Crystal	System	Theory	Remark	Result
H2S adsorbed on β-Si3N4(0001) with 6.0 F and 6.0 NH per nm²	coverage 0.67 per nm², intact	r²SCAN+rVV10	-	deformation energy of the surface 0.02 eV; deformation energy of the adsorbate 0.00 eV; interaction energy of the deformed adsorbate and surface -0.32 eV; nonlocal dispersion term of the adsorption energy -0.14 eV; zero-point energy change on adsorption 0.05 eV; highest harmonic wavenumber of the adsorbate 2708 cm-1
aniline adsorbed on Ge(100)-(2×1), with one Cl on each dimer atom	molecular adsorption, coverage 0.78 nm⁻²	r²SCAN+rVV10	-	deformation energy of the surface 1.23 eV; deformation energy of the adsorbate 0.08 eV; interaction energy of the deformed adsorbate and surface -1.73 eV; nonlocal dispersion term of the adsorption energy -0.45 eV
NO on a-Al2O3 with 7.2 F per nm²	molecular adsorption, coverage 0.90 nm⁻²	r²SCAN+rVV10	one small patch, and a learned potential made the glass; the surface is metastable, as it has a lower form	deformation energy of the surface 0.09 eV; deformation energy of the adsorbate 0.00 eV; interaction energy of the deformed adsorbate and surface -0.64 eV; nonlocal dispersion term of the adsorption energy -0.10 eV; zero-point energy change on adsorption 0.04 eV; highest harmonic wavenumber of the adsorbate 1992 cm-1
adsorbed SiH3(NiPr2) on amorphous HfO2 at an OH coverage of 6.7 groups per nm²	molecular adsorption, coverage 0.84 nm⁻²	r²SCAN+rVV10	one small patch, and a learned potential made the glass	deformation energy of the surface 0.05 eV; deformation energy of the adsorbate 0.03 eV; interaction energy of the deformed adsorbate and surface -1.09 eV; nonlocal dispersion term of the adsorption energy -0.62 eV
AlCl3 on Ru(0001) with every fcc hollow filled by H	molecular adsorption, coverage 0.99 nm⁻²	r²SCAN+rVV10	-	deformation energy of the surface 0.13 eV; deformation energy of the adsorbate 0.65 eV; interaction energy of the deformed adsorbate and surface -1.53 eV; nonlocal dispersion term of the adsorption energy -0.46 eV; zero-point energy change on adsorption 0.01 eV; highest harmonic wavenumber of the adsorbate 516 cm-1
atomic S adsorbed on bare NiAl(110)	coverage 1.08 per nm²	r²SCAN+rVV10	-	deformation energy of the surface 0.20 eV; interaction energy of the deformed adsorbate and surface -5.29 eV; nonlocal dispersion term of the adsorption energy -0.17 eV; zero-point energy change on adsorption 0.04 eV; highest harmonic wavenumber of the adsorbate 376 cm-1
Si(OEt)4 adsorbed on bare α-quartz SiO2(0001), closed by siloxane bridges	molecular adsorption, coverage 0.70 nm⁻²	r²SCAN+rVV10	-	deformation energy of the surface 0.02 eV; deformation energy of the adsorbate 0.03 eV; interaction energy of the deformed adsorbate and surface -0.79 eV; nonlocal dispersion term of the adsorption energy -0.52 eV
HfI4 on unpassivated RuO2(110)	molecular adsorption, coverage 0.85 nm⁻²	r²SCAN+rVV10	the slab's magnetism is unchecked; the slab's magnetism is probably much exaggerated; at best metastable, as a reacted form is lower in r2SCAN+rVV10	deformation energy of the surface 1.04 eV; deformation energy of the adsorbate 2.75 eV; interaction energy of the deformed adsorbate and surface -7.86 eV; nonlocal dispersion term of the adsorption energy -0.91 eV; zero-point energy change on adsorption 0.01 eV; highest harmonic wavenumber of the adsorbate 170 cm-1
GaEt3 adsorbed on Si(100)-(2×1), with one Cl on each dimer atom	coverage 0.85 per nm², intact	r²SCAN+rVV10	at best metastable, as a reacted form is lower in r2SCAN+rVV10	deformation energy of the surface 0.01 eV; deformation energy of the adsorbate 0.03 eV; interaction energy of the deformed adsorbate and surface -0.57 eV; nonlocal dispersion term of the adsorption energy -0.38 eV
EtSH adsorbed on bare β-Mo2N(001)	coverage 0.69 per nm², intact	r²SCAN+rVV10	the surface is metastable, as it has a lower form; at best metastable, as a reacted form is lower in r2SCAN+rVV10	deformation energy of the surface 0.09 eV; deformation energy of the adsorbate 0.05 eV; interaction energy of the deformed adsorbate and surface -1.48 eV; nonlocal dispersion term of the adsorption energy -0.40 eV
hydroxylated wurtzite ZnO(10-10) with 3.0 terminal OH, 3.0 bridging OH and 3.0 H2O per nm², with O3 adsorbed	molecular adsorption, coverage 0.75 nm⁻²	r²SCAN+rVV10	the gap nearly closes, so it's sensitive to the cell and method	deformation energy of the surface 0.06 eV; deformation energy of the adsorbate 0.01 eV; interaction energy of the deformed adsorbate and surface -0.53 eV; nonlocal dispersion term of the adsorption energy -0.21 eV; zero-point energy change on adsorption 0.03 eV; highest harmonic wavenumber of the adsorbate 1160 cm-1
acetone adsorbed on 4H-SiC(0001), with one OH on each top Si atom	molecular adsorption, coverage 1.02 nm⁻²	r²SCAN+rVV10	an idealized termination	deformation energy of the surface 0.23 eV; deformation energy of the adsorbate 0.01 eV; interaction energy of the deformed adsorbate and surface -0.69 eV; nonlocal dispersion term of the adsorption energy -0.25 eV
SiH2Cl2 adsorbed on fluorinated rutile TiO2(110), with 5.2 terminal F and 5.2 bridging F per nm²	coverage 0.87 per nm², intact	r²SCAN+rVV10	the surface is metastable, as it has a lower form; at best metastable, as a reacted form is lower in r2SCAN+rVV10	deformation energy of the surface 0.00 eV; deformation energy of the adsorbate 0.00 eV; interaction energy of the deformed adsorbate and surface -0.34 eV; nonlocal dispersion term of the adsorption energy -0.24 eV; zero-point energy change on adsorption 0.01 eV; highest harmonic wavenumber of the adsorbate 2287 cm-1
atomic Cl adsorbed on bare Al(111)	coverage 0.91 per nm²	r²SCAN+rVV10	-	deformation energy of the surface 0.15 eV; interaction energy of the deformed adsorbate and surface -3.77 eV; nonlocal dispersion term of the adsorption energy -0.09 eV; zero-point energy change on adsorption 0.02 eV; highest harmonic wavenumber of the adsorbate 417 cm-1
Sn(NMe2)4 adsorbed on bare TiN(100)	coverage 0.86 per nm², intact	r²SCAN+rVV10	at best metastable, as a reacted form is lower in r2SCAN+rVV10	deformation energy of the surface 0.13 eV; deformation energy of the adsorbate 0.32 eV; interaction energy of the deformed adsorbate and surface -1.86 eV; nonlocal dispersion term of the adsorption energy -0.89 eV
Hf(NEt2)4 adsorbed on hydroxylated monoclinic ZrO2(-111), with 4.5 bridging OH per nm²	molecular adsorption, coverage 0.56 nm⁻²	r²SCAN+rVV10	at best metastable, as a reacted form is lower in r2SCAN+rVV10	deformation energy of the surface 0.59 eV; deformation energy of the adsorbate 1.97 eV; interaction energy of the deformed adsorbate and surface -4.34 eV; nonlocal dispersion term of the adsorption energy -1.27 eV